- AuGa4 (space group I4/mmm): r2SCAN meta-GGA D_calc 8.25 g/cc, E_coh per atom 3.01 eV/atom, density of states at the Fermi level 0.279 per eV per atom